Computed values

Formula & Space group & Case & Functional & Remark & Result \\
\hline
SnPb$_4$TeS$_4$(10$\bar{1}$10) & R3m, No. 160 & against: TiO2 & band alignment (HSE06, as a correction to r2SCAN+rVV10) & - & HSE06 electron injection barrier from rutile TiO$_2$ at the most stable facet 1.36 eV; hole barrier height from rutile TiO$_2$ (HSE06) -4.30 eV; lower of the electron and hole barriers from rutile TiO$_2$ at the HSE06 level -4.30 eV \\
Cd$_2$TeI$_3$(10$\bar{2}$) & P2$_1$/c, No. 14 & against: TiO2 & band alignment (HSE06, as a correction to r2SCAN+rVV10) & - & HSE06 electron injection barrier from rutile TiO$_2$ at the most stable facet 0.73 eV; hole barrier height from rutile TiO$_2$ (HSE06) -1.38 eV; lower of the electron and hole barriers from rutile TiO$_2$ at the HSE06 level -1.38 eV \\
Bi$_2$SrO$_6$(0001) & P$\bar{3}$1m, No. 162 & - & band alignment (HSE06, as a correction to r2SCAN+rVV10) & about 1.9 eV less on a face of like energy & HSE06 electron injection barrier from rutile TiO$_2$ at the most stable facet 1.17 eV \\